Computed values

The (100) surface of KNaCdSnS4 (I-4) (17.4 Å film) was studied in DFT-PBEsol, where its surface energy equals 0.31 J m⁻².
the (001) FeB-type lanthanum monosilicide surface (9.0 Å thick film) was studied in PET-MAD-S 1.6 (machine-learned potential), where its surface energy equals 1.25 J m⁻².
Within DFT-r2SCAN, the (010) In2BPAs2 surface (Imm2) (7.8 Å thick film) is found to have a mean nearest-neighbor separation of 2.337 Å, a z_max − z_min of the slab's atomic positions of 6.517 Å and a smallest interatomic separation of 2.039 Å.
Within DFT-PBEsol, Sr2Pd4As3 (I-4m2) is found to have a lowest ω_opt(Γ) (< 0 if imaginary) of 61.95 1/cm.
the (100) Co2NiCu surface (I-4m2) (3.5 Å thick film) was studied in DFT-HSE06, where its theoretical band-gap energy equals 0.00 eV.
Within WC, CsKMnCl4Br2 (I-4m2) (remark: doubtful: it includes the strain energy of another functional's geometry) is found to have a mixing energy relative to K2MnCl4Br2 and Cs2MnCl4Br2 in the I4/mmm structure of 5.474 meV atom⁻¹.
Rh_Mg⁰ in ordered Mg0.25Zn0.75Rh (R-3m) (32-atom simulation cell) was studied in DFT-r2SCAN, where its greatest distance moved by any host atom equals 0.042 Å.
Ge9C (Cm) was studied in DFT-PBEsol, where its mean atomic volume equals 20.2 A^3/atom.
Within DFT-r2SCAN, V_Co⁰ (9-fold site) in Hf3Co3Ga (Cmcm) (42-atom simulation cell) is found to have an average outward displacement of the defect's nearest neighbors of -0.017 Å and a greatest distance moved by any host atom of 0.237 Å.
the (010) K2CaSn2S4 surface (C2/m) (6.0 Å thick film) was studied in DFT-PBEsol, where its CBM depth below vacuum equals 2.29 eV.
Ta4V2C3 (P3m1) was studied in DFT-r2SCAN, where its N(E) within ~0.4 eV of E_F equals 0.362 states/eV per atom.
Within HSE03, Zr4CoNiPt2 (Pm) is found to have a N(E) within ~0.4 eV of E_F of 0.618 states/eV per atom and a mixing energy relative to Zr2CoPt and Zr2NiPt in the Pmc21 structure of -3.507 meV atom⁻¹.
the (11-20) MgLa2HfO6 surface (R-3) (5.7 Å thick film) was studied in DFT-HSE06, where its valence band maximum below the vacuum level equals 6.39 eV.
Within DFT-HSE06, the (10-10) CoIn6Bi2 surface (P-62m) (20.7 Å thick film) (remark: doubtful) is found to have a N(E) within ~0.2 eV of E_F of 0.408 states/eV per atom.
the (100) IrPtNi2Al4 surface (I4mm) (8.1 Å thick film) was studied in DFT-r2SCAN, where its mean nearest-neighbor separation equals 2.494 Å, its z_max − z_min of the slab's atomic positions equals 6.345 Å and its smallest interatomic separation equals 2.384 Å.
Within DD-PBE0, V_Zn⁰ (site 2 of 2) in Rb2Zn3O4 (C2/c) (36-atom simulation cell) is found to have a theoretical maximum gap around the Fermi energy of 2.190 eV, a theoretical energy gap between occupied and unoccupied states of 1.285 eV, a total magnetic moment per cell of 2 μ_B and a maximum spin magnetic moment on a single atom of 0.636 μ_B.
Sn substituting for Al in K2H2AlOF5 (Cmcm) (1 in 4) was studied in r2SCAN+D3(BJ) (remark: doubtful: it relaxed to a cell whose proportions differ from the given one's by over 8%), where its total magnetic moment per cell equals 1 μ_B and its maximum spin magnetic moment on a single atom equals 0.244 μ_B.
As_Te (site 4 of 4) in TaV3Te8 (P-6m2) (substituted fraction x = 1/24) was studied in r2SCAN+D3(BJ), where its N(E) within ~0.4 eV of E_F equals 0.454 states/eV per atom, its spin polarization ratio near the Fermi energy equals 39.45 % and its maximum spin magnetic moment on a single atom equals 1.442 μ_B.
Si_P (next to 1 Al and 3 In) in ordered In0.25Al0.75P0.5As0.5 (R3m) (substituted fraction x = 1/8) was studied in r2SCAN+D3(BJ)-ATM (remark: doubtful: the moment doesn't fit the electron count, so bands are partly filled on this k-mesh), where its total magnetic moment per cell equals 0.556 μ_B and its maximum spin magnetic moment on a single atom equals 0.126 μ_B.
Within PET-OMat-S (machine-learned potential), Bi_Ge (site 1 of 2) in IrPd3Ge2Si2 (Pm) (substituted fraction x = 1/8) is found to have a substitutional energy of 1.53 eV.
Within HSEsol, ordered BaHf0.5Zr0.5O3 (Fm-3m) is found to have a theoretical maximum gap around the Fermi energy of 4.806 eV and a theoretical energy gap between occupied and unoccupied states of 4.806 eV.
Within PET-OMAD-S+D3(BJ) (machine-learned potential), Mg3HfTi2N6 (C2/m) is found to have a VRH shear modulus G of 157.8 GPa, an isotropic Young's modulus in the Voigt–Reuss–Hill (VRH) scheme of 379.3 GPa, a polycrystalline Poisson's ratio ν (Hill average) of 0.202, an aggregate compressional wave velocity V_P of 8.374 km s⁻¹, a speed of sound (shear waves, polycrystal) of 5.118 km s⁻¹ and a Debye temperature from elastic wave velocities of 783.4 K.
N_C⁰ in Al4CN2O (I-42m) (40-atom simulation cell) was studied in DFT-r2SCAN (remark: doubtful), where its total magnetic moment per cell equals 0.407 μ_B and its maximum spin magnetic moment on a single atom equals 0.003 μ_B.
Within vdW-DF3-opt1, a freestanding sheet of zirconium(IV) sulfide (R-3m) (1L nanosheet) is found to have a cleavage energy E_cl of 0.28 J m⁻².